DFT results

| compound | case | method | remark | C_Q(¹⁷O) [MHz] | ηQ |
|---|---|---|---|---|---|
| am-InGaZnO₄ | O atom (bonded to 1 In and 2 Zn; 3.81 Å from the defect) at an O vacancy holding one H (charge -1; as H on metal; the missing O was bonded to 2 Ga and 1 Zn; nearest metals Zn at 1.6 Å, Ga at 1.8 Å, Ga at 1.9 Å, Zn at 3.2 Å and In at 3.3 Å) | r2SCAN | such values missed their lab check; a learned potential made the glass; it may ionize in a larger cell; metals trap two of the electrons, and in HSE06 such forms are almost never as stable as charge +1 | 2.60 | 0.41 |